{"compound": "Hf(OtBu)4 adsorbed on bare Cu(111)", "system": "adsorbed as the whole molecule, 0.67 per square nanometre", "method": "rev-vdW-DF2", "remark": "the same calculation in r2SCAN+rVV10 missed its lab check", "Ead (negative values indicate attraction to the surface) [eV]": -0.95}